Calculated properties

Compound; System; Functional; Remark; log10 of the uptake selectivity for Ru(0001) over SiO2 (ratio of rates) at 150 °C
bare ruthenium(0001) versus amorphous SiO2, OH coverage 4.1 nm⁻²; "initial uptake of tricarbonyl(trimethylenemethane)ruthenium after the inhibitor CF3COOH (100 Pa; a full layer wherever it stays), under 10 Pa of precursor"; transition-state theory on optB88-vdW//r2SCAN+rVV10 (no better than guessing on published processes); "r2SCAN+rVV10 missed its lab check on sticking probabilities; first steps on ideal surfaces, not a film's selectivity; one patch of a glass that a learned potential made; the reference surface relaxed to a lower form; the slab has a lower form; this approach missed its lab check on selectivity"; -31.3